Simulation summary

α-cristobalite SiO₂(101) slab with a surface Cl density of 4.9 atoms/nm², surface Si atom (bonded to 3 O and Cl; 2.4 Å below the surface's top heavy atom; one of 4 alike); HSE06 ΔSCF on r2SCAN+rVV10 geometries (remark: its lab check passed, but had no case like this); Si 2p3/2 CEBE (vs. vacuum, calibrated to one measured line): 109.25 eV; Si 2p3/2 core-level shift with respect to the substrate line: 0.19 eV
bare NiSi(010), in the setting Pnma, whose b is the shortest axis, surface Si atom (bonded to 4 Ni and Si, and to Cl of the adsorbate; level with the adsorbate-free surface's top heavy atom) beside intact adsorbed AlMe2Cl, coverage 0.89 per nm²; PBEsol ΔSCF on r2SCAN+rVV10 geometries (remark: its lab check passed, but had no case like this; the thin slab distorts; the surface is metastable, as it has a lower form; at best metastable, as a reacted form is lower); Si 2p3/2 XPS peak position on a Fermi-referenced binding-energy scale calibrated with one measured line: 100.35 eV; Si 2p3/2 core-level shift with respect to the substrate line: 0.59 eV
Si₀.₅Ge₀.₅(100)(2×1) surface with one hydrogen atom bonded to each end of every dimer, surface Si atom (bonded to 3 Ge, and to O of the adsorbate; 1.2 Å below the adsorbate-free surface's top heavy atom) beside reacted O3 (split into O (on Si) and O2 (on Ge and Si)), surface coverage 0.82 nm⁻²; r2SCAN ΔSCF on r2SCAN+rVV10 geometries (remark: one random arrangement of the alloy; other products may be lower); Si 2p3/2 core-level binding energy (CLBE, from the surface's pre-adsorption vacuum level, aligned to one measured peak): 104.81 eV; Si 2p3/2 core-level shift with respect to the substrate line: 0.86 eV; initial-state component of the Si 2p3/2 binding energy shift with respect to the substrate line: 0.57 eV; core-hole screening contribution to the Si 2p3/2 BE shift relative to the substrate signal: 0.29 eV
bare CoSi2(111), ending in a Si-Co-Si trilayer, surface Si atom (bonded to 3 Co and 2 Si, and to O of the adsorbate; 1.4 Å below the adsorbate-free surface's top heavy atom) beside reacted N2O (split into N2 (on Co) and O (on Si)), coverage 0.91 per nm²; PBEsol ΔSCF on r2SCAN+rVV10 geometries (remark: its lab check passed, but had no case like this; other products may be lower); Si 2p3/2 XPS peak position on a Fermi-referenced binding-energy scale calibrated with one measured line: 100.04 eV; Si 2p3/2 core-level shift with respect to the substrate line: 0.46 eV
Si(100)-(2×1), with one H on each dimer atom, surface Si atom (bonded to 3 Si, and to Al of the adsorbate; 0.1 Å above the adsorbate-free surface's top heavy atom) beside the adsorbed product of the step Si-H* + AlEt3 → Si-AlEt2* + C2H6, coverage 0.85 per nm²; r2SCAN ΔSCF on r2SCAN+rVV10 geometries (remark: its lab check passed, but had no case like this; the product may have lower forms); Si 2p3/2 core-level binding energy (CLBE, from the surface's pre-adsorption vacuum level, aligned to one measured peak): 103.65 eV; Si 2p3/2 core-level shift with respect to the substrate line: -0.20 eV; initial-state component of the Si 2p3/2 binding energy shift with respect to the substrate line: -0.29 eV; core-hole screening contribution to the Si 2p3/2 BE shift relative to the substrate signal: 0.09 eV
clean RuAl(110), Si atom (in C5H16NSi2; bonded to N and 2 C, and to Ru of the surface) of reacted SiMe3(NHSiMe3) (split into C5H16NSi2 (on Ru) and CH3 (on Ru)), surface coverage 1.00 nm⁻²; PBEsol ΔSCF on r2SCAN+rVV10 geometries (remark: its lab check passed, but had no case like this; other products may be lower); Si 2p3/2 XPS peak position on a Fermi-referenced binding-energy scale calibrated with one measured line: 100.01 eV
bare (0001) face of beta-Si₃N₄, surface Si atom (bonded to 3 N, and to C of the adsorbate; 0.2 Å below the adsorbate-free surface's top heavy atom) beside intact adsorbed AlMe2Cl, surface coverage 0.67 nm⁻²; PBEsol ΔSCF on r2SCAN+rVV10 geometries (remark: its lab check passed, but had no case like this; the surface is metastable, as it has a lower form; at best metastable, as a reacted form is lower); Si 2p3/2 core-level binding energy (CLBE, from the surface's pre-adsorption vacuum level, aligned to one measured peak): 106.43 eV; Si 2p3/2 core-level shift with respect to the substrate line: -0.30 eV
clean (001)-oriented C54 TiSi₂ surface, surface Si atom (bonded to 3 Si and 4 Ti, and to C of the adsorbate; 0.1 Å above the adsorbate-free surface's top heavy atom) beside intact adsorbed pyrrole, surface coverage 0.64 nm⁻²; RPBE ΔSCF on r2SCAN+rVV10 geometries (remark: its lab check passed, but had no case like this; the thin slab distorts; the surface is metastable, as it has a lower form); Si 2p3/2 XPS peak position on a Fermi-referenced binding-energy scale calibrated with one measured line: 99.37 eV; Si 2p3/2 core-level shift with respect to the substrate line: 0.30 eV
aminated m-HfO₂(001) (3.8 μ-NH₂ nm⁻², 3.8 μ-OH nm⁻²), Si atom (in C3H9Si; bonded to 3 C, and to N of the surface) of the adsorbed product of the step N-H* + SiMe3(NMe2) → N-SiMe3* + HNMe2, surface coverage 0.95 nm⁻²; HSE06 ΔSCF on r2SCAN+rVV10 geometries (remark: its lab check passed, but had no case like this; the surface is metastable, as it has a lower form; the product may have lower forms); Si 2p3/2 core-level binding energy (CLBE, from the surface's pre-adsorption vacuum level, aligned to one measured peak): 104.75 eV